With r2SCAN+rVV10 with HSE06 band edges, we obtain for antisite As on the Al sublattice in tetragonal AlIn2As3 (I-4m2) a number of unpaired electrons in the +2 charge state of 0.00, a number of unpaired electrons in the +1 charge state of 1 and a number of unpaired electrons in the 0 charge state of 0.00. Calculations on substitutional O on the Cl site in monoclinic C10Cl8 (P2_1/c) (Wyckoff 4e, x = 0.25, y = 0.57, z = 0.26) with r2SCAN+rVV10 with HSE06 band edges yield a number of unpaired electrons in the 0 charge state of 1 and a number of unpaired electrons in the -1 charge state of 0.00. With r2SCAN with HSE06 band edges, we obtain for antisite Mg on the Ti sublattice in monoclinic TiMg3BaN4 (Cm) (remark: further charges may be stable) a number of unpaired electrons in the -1 charge state of 1 and a number of unpaired electrons in the -2 charge state of 0.00. Calculations on substitutional Ru on the Ba site in tetragonal TiBaO3 with r2SCAN with HSE06 band edges (remark: further charges may be stable; By its imaginary polar vibration the perfect crystal would distort at 0 K, and these numbers are for the undistorted form) yield a number of unpaired electrons in the +4 charge state of 0.00, a number of unpaired electrons in the +2 charge state of 4, a number of unpaired electrons in the +1 charge state of 1, a number of unpaired electrons in the 0 charge state of 0.00, a number of unpaired electrons in the -1 charge state of 1 and a number of unpaired electrons in the -2 charge state of 0.00. With r2SCAN with HSE06 band edges, we obtain for substitutional Al on the Ge site in monoclinic GeS2O6 (P2_1/c) (remark: further charges may be stable) a number of unpaired electrons in the 0 charge state of 1 and a number of unpaired electrons in the -1 charge state of 0.00. Calculations on O on P's site in GaAlP2 (I-42d) with r2SCAN with HSE06 band edges yield a number of unpaired electrons in the +1 charge state of 0.00, a number of unpaired electrons in the 0 charge state of 1 and a number of unpaired electrons in the -1 charge state of 0.00. Calculations on substitutional Mg on the Y site in tetragonal Hf2Y2O5Se2 (I4/mmm) with r2SCAN with HSE06 band edges (remark: further charges may be stable) yield a number of unpaired electrons in the 0 charge state of 1 and a number of unpaired electrons in the -1 charge state of 0.00. With r2SCAN with HSE06 band edges, we obtain for Al on Si's site in Ba3Ca2Si2N6 (C2/c) a number of unpaired electrons in the +2 charge state of 1, a number of unpaired electrons in the +1 charge state of 0.00, a number of unpaired electrons in the 0 charge state of 1 and a number of unpaired electrons in the -1 charge state of 0.00.